First-principles data

Formula & System & Theory & Remark & Result \\
\hline
GaAs (F-43m) with P replacing 1.56% of the As atoms (3.4×10²⁰ cm⁻³) & neutral dopants in a periodic supercell, undoped r2SCAN lattice parameters, without SOC & TASK on r²SCAN geometries & not checked against measurements & electron–dopant scattering potential (rms matrix element × cell volume) for states 0.96 Å⁻¹ apart and 0.43 eV from the band edge 8 eV Å³ \\
a Si dangling bond (backed by three N) with added SH near the interface of Si3N4 on the polar faces of GaN & 1.0 Å into the amorphous Si3N4 from interface 2, the N face, (000-1), of GaN against Si3N4 & r2SCAN & one site in one model; the site was built around H, so may be tight; a lower structure may be missing; the passivant also bonds to other atoms; the passivant doesn't stay bonded at the defect; the defect moves or rebonds away from this site; not checked against measurements & passivation reaction energy (negative if exothermic) exchanging atoms with orthorhombic S8 and H2 molecules (Fermi level at mid-gap of GaN) -1.14 eV; passivation energy using H$_{2}$S, liberating 1/2 H$_{2}$, negative when exothermic, with E$_{F}$ at gap centre of GaN -0.86 eV \\
gaseous ZnCl(dmae) & name: chloro(2-dimethylaminoethoxo)zinc & binary-encounter-Bethe (BEB) theory on G0W0 levels//ωB97X-D3(BJ) & this method missed its lab check & maximum total electron ionization cross section σ$_{max}$ 20.6 Å² \\
t-Hf$_{0.5}$Zr$_{0.5}$O$_{2}$:Ho (P42/nmc) with 18.8% Ho on the cation sublattice and 4.69% charge-compensating V_O on the O sublattice & zero external stress, random alloy modelled by one Hf$_{13}$Zr$_{13}$Ho$_{6}$O$_{61}$ SQS & r²SCAN+rVV10 & not checked against measurements; the tetragonal cell is distorted, and is tetragonal only on average; nearer to cubic than to tetragonal & polycrystalline bulk modulus in the Hill approximation 208 GPa; Hill-averaged shear modulus 89 GPa \\
Ru$_{48}$Mo$_{12}$N$_{40}$ with an amorphous structure & quenched from the melt & PBEsol & some light atoms bonded to each other; not fully relaxed; a learned potential made the glass & d$_{min}$(Mo–Mo) 2.69 Å; smallest distance between molybdenum and nitrogen atoms 1.87 Å; smallest distance between molybdenum and ruthenium atoms 2.43 Å; d$_{min}$(N–N) 1.22 Å; smallest distance between nitrogen and ruthenium atoms 1.87 Å; d$_{min}$(Ru–Ru) 2.36 Å \\
C_O + H near the interface of amorphous Al$_{2}$O$_{3}$ on amorphous In$_{3}$GaZn$_{2}$O$_{8}$ & 5.3 Å from interface 1 on the amorphous In$_{3}$GaZn$_{2}$O$_{8}$ side & r2SCAN & one site in one model; one charge is only metastable; the glass itself may hold the carrier; the passivant doesn't stay bonded at the defect; includes a wider rearrangement of the stack; an unsure charge correction; its depth differs with its charge; the same calculation in HSE06 missed its lab check & E(+7/+5) − E$_{V}$, with E$_{V}$ of amorphous In$_{3}$GaZn$_{2}$O$_{8}$ 1.34 eV \\
O vacancy plus F close to the interface between orthorhombic-phase Hf$_{0.5}$Zr$_{0.5}$O$_{2}$(100) and amorphous Al$_{2}$O$_{3}$ & 0.0 Å from interface 1 on the amorphous Al$_{2}$O$_{3}$ side & TASK & one site in one model; the same calculation in HSE06 missed its lab check & E$_{t}$ − E$_{V}$ (+1/-1, o-Hf$_{0.5}$Zr$_{0.5}$O$_{2}$) 4.94 eV \\
initially bare Ir(100), after adsorbing 13.6 O per nm² & reaction O(g) → O(surface), 1.18 nm² cell & r²SCAN+rVV10 & this method missed its lab check & ΔE$_{r}$ averaged over coverage from 0 to this value -4.60 eV \\